First-principles data

1. clean silicon (001) surface with a 2×1 reconstruction, reaction Si2H6(g) → Si2H5* + H* (dissociative adsorption) at facing atoms of two dimer rows (bare Si and bare Si), surface supercell of 2.36 nm²: r2SCAN+rVV10 (remark: this method missed its lab check on barriers; a state with two lone dangling bonds may have a lower, spin-polarized form; the saddle may be that of another motion) forward reaction barrier from the adsorbed state 0.02 eV, ΔE<sub>TS</sub> with reactants at infinite separation as reference -0.61 eV, reverse reaction barrier 1.75 eV, overall activation energy, largest rise from any state to a later one 0.02 eV
2. amorphous SiO2 with 4.1 OH per nm², etch step (*O)SiF3 + CF2(g) → SiF3-CF2-*O (CF2 inserting into the Si-O back bond; once the site has reacted with 2 HF), at a site where one Si atom starts bonded to F at 1.56, F at 1.57, F at 1.57, O at 1.60 Å, 1.45 nm² cell: HSE06-D3(BJ)//r2SCAN+rVV10 (remark: r2SCAN+rVV10 missed its lab check on barriers; one patch of a glass that a learned potential made; one site of one small amorphous model; the surface is metastable, as it has a lower form) intrinsic barrier from the adsorbed state 0.69 eV, saddle-point energy relative to the separated reactants 0.30 eV, E<sub>a</sub>,rev 1.17 eV